Calculated properties

Within PBEsol, Br3 Hf1 Rb1 [P63/mmc] (remark: doubtful: the cells may be in different spin or electronic states, so their differences needn't come from the stated change) is found to have a length of lattice vector c of 5.643 Å.
Co1 O4 Pt1 Zn1 [Imma] was studied in PBEsol (remark: doubtful), where its length of lattice vector c equals 8.713 Å.
Within r2SCAN+D3(BJ), CdAl2SnO6 [P-3m1] (+2% biaxial strain in the (0001) plane) (remark: doubtful) is found to have a length of lattice vector c of 12.54 Å and an ε⊥ (normal to the (0001) plane) of -6.218 %.
Within r2SCAN, Sb4 Sc5 Se1 [I4/m] (ε_[100] = -0.75%, uniaxial) is found to have a length of lattice vector c of 5.833 Å, a density ρ of 5.375 g cm⁻³, an average nearest-neighbor distance of 2.857 Å, a minimum distance from Sc to its nearest neighbors of 2.816 Å, a maximum first-shell Sc–neighbour separation r_max of 2.938 Å and an avg. transverse strain εT of 0.152 %.